Calculated properties

We ran r2SCAN+rVV10 with HSE06 band edges on CdTe(100) on MgSe2(100) and found that its valence band offset ΔE_v (positive if lower in MgSe2) is 0.37 eV and its conduction band offset ΔE_c (positive if lower in MgSe2) is -1.01 eV.
When AlInP2(112) [zincblende (110)] on SnO2(100) is calculated with r2SCAN+rVV10 with HSE06 band edges, the valence band offset ΔE_v (positive if lower in SnO2) is 2.88 eV and the conduction band offset ΔE_c (positive if lower in SnO2) is 2.21 eV.
When BeTe(100) on GaAs(100), coincidence cell 2 is calculated with r2SCAN+rVV10 with dielectric-dependent hybrid r2SCAN band edges, the valence band offset ΔE_v (positive if lower in GaAs) is -0.05 eV.
We ran r2SCAN+rVV10 with HSE06 band edges on KLaTe2(10-11) on InAs(110) and found that its valence band offset ΔE_v (positive if lower in InAs) is -0.45 eV and its conduction band offset ΔE_c (positive if lower in InAs) is 1.22 eV.
When Pnma Ca2Ge(100) on Cmc21 Si2N2O(010) is calculated with r2SCAN+rVV10 with HSE06 band edges, the valence band offset ΔE_v (positive if lower in Si2N2O) is 3.69 eV and the conduction band offset ΔE_c (positive if lower in Si2N2O) is -2.27 eV.
We ran r2SCAN+rVV10 with HSE06 band edges on BAs(110) on KO(110) and found that its valence band offset ΔE_v (positive if lower in KO) is 0.37 eV and its conduction band offset ΔE_c (positive if lower in KO) is -2.11 eV.
We ran r2SCAN+rVV10 with HSE06 band edges on R-3c Ga2O3(01-12) on Fdd2 PtF4(100) and found that its valence band offset ΔE_v (positive if lower in PtF4) is -0.36 eV and its conduction band offset ΔE_c (positive if lower in PtF4) is 0.98 eV.
When InAs(111)A on rhombohedral Al2O3(0001) is calculated with r2SCAN+rVV10 with HSE06 band edges, the valence band offset ΔE_v (positive if lower in Al2O3) is 4.16 eV and the conduction band offset ΔE_c (positive if lower in Al2O3) is -3.74 eV.
We ran r2SCAN+rVV10 with HSE06 band edges on F-43m SiGe(110) on R-3m CaCN2(11-20) and found that its valence band offset ΔE_v (positive if lower in CaCN2) is 2.40 eV and its conduction band offset ΔE_c (positive if lower in CaCN2) is -1.44 eV.
When BaTiSi3O9(0001) on Pb3O4(110) is calculated with r2SCAN+rVV10 with HSE06 band edges, the valence band offset ΔE_v (positive if lower in Pb3O4) is -1.69 eV and the conduction band offset ΔE_c (positive if lower in Pb3O4) is 1.64 eV.
We ran hybrid DFT (HSE06) on GaAs(110) on AlGaAs2(100) [zincblende (110)] (remark: not checked against measurements) and found that its valence band offset ΔE_v (positive if lower in AlGaAs2) is 0.26 eV and its conduction band offset ΔE_c (positive if lower in AlGaAs2) is -0.17 eV. Measurements on the interface of GaAs with Ga0.5Al0.5As find a valence band offset of 210 meV, or 0.21 eV (in size, deduced from two-dimensional hole gas at modulation-doped heterojunction).
When SiO2(001) (P41212) on YAlO3(100) is calculated with r2SCAN+rVV10 with HSE06 band edges, the valence band offset ΔE_v (positive if lower in YAlO3) is -1.11 eV and the conduction band offset ΔE_c (positive if lower in YAlO3) is -0.91 eV.
When Pnma GeSe(100) on I4/mmm La2O2Te(101) is calculated with r2SCAN+rVV10 with HSE06 band edges, the valence band offset ΔE_v (positive if lower in La2O2Te) is -0.95 eV and the conduction band offset ΔE_c (positive if lower in La2O2Te) is -2.23 eV.
When CaMg2N2(0001) on InSe(0001) (P-6m2) is calculated with r2SCAN+rVV10 with HSE06 band edges, the valence band offset ΔE_v (positive if lower in InSe) is 0.90 eV and the conduction band offset ΔE_c (positive if lower in InSe) is 3.10 eV.
When F-43m GaSb(100) on P-3m1 Mg3Sb2(10-11) is calculated with r2SCAN+rVV10 with HSE06 band edges, the valence band offset ΔE_v (positive if lower in Mg3Sb2) is 0.20 eV and the conduction band offset ΔE_c (positive if lower in Mg3Sb2) is 0.30 eV.
We ran r2SCAN+rVV10 with HSE06 band edges on B6O(10-11) on cubic GeTe(100) and found that its valence band offset ΔE_v (positive if lower in GeTe) is -1.22 eV and its conduction band offset ΔE_c (positive if lower in GeTe) is 1.31 eV.
When P4/mmm Ca3BN3(110) on Pnma BaCu2S2(100) is calculated with r2SCAN+rVV10 with HSE06 band edges, the valence band offset ΔE_v (positive if lower in BaCu2S2) is 0.33 eV and the conduction band offset ΔE_c (positive if lower in BaCu2S2) is -0.41 eV.
We ran r2SCAN+rVV10 with HSE06 band edges on trigonal Si3N4(10-10) on Ba3P14(10-1) and found that its valence band offset ΔE_v (positive if lower in Ba3P14) is 0.04 eV and its conduction band offset ΔE_c (positive if lower in Ba3P14) is 3.75 eV.
When Ag3PO4(110) on NiO(100) is calculated with r2SCAN+rVV10 with HSE06 band edges, the valence band offset ΔE_v (positive if lower in NiO) is -0.07 eV and the conduction band offset ΔE_c (positive if lower in NiO) is -2.93 eV.
We ran r2SCAN+rVV10 with HSE06 band edges on SiO2(001) (I-42d) on GdVO4(110) (remark: 4f levels left out) and found that its valence band offset ΔE_v (positive if lower in GdVO4) is 0.02 eV and its conduction band offset ΔE_c (positive if lower in GdVO4) is 3.39 eV.
When AlP(111)A on rhombohedral InSe(0001) is calculated with r2SCAN+rVV10 with HSE06 band edges, the valence band offset ΔE_v (positive if lower in InSe) is -1.21 eV and the conduction band offset ΔE_c (positive if lower in InSe) is -0.07 eV.
We ran r2SCAN+rVV10 with HSE06 band edges on Te2SO7(110) on GeS(100) and found that its valence band offset ΔE_v (positive if lower in GeS) is -2.66 eV and its conduction band offset ΔE_c (positive if lower in GeS) is 0.48 eV.
We ran r2SCAN+rVV10 with HSE06 band edges on Fm-3m PbS(100) on Fm-3m HfO2(111) and found that its valence band offset ΔE_v (positive if lower in HfO2) is 2.60 eV.
We ran r2SCAN+rVV10 on CdZnTe2(112) [zincblende (110)] on ZnTe(110) (remark: not checked against measurements) and found that its valence band offset ΔE_v (positive if lower in ZnTe) is 0.01 eV and its conduction band offset ΔE_c (positive if lower in ZnTe) is -0.45 eV.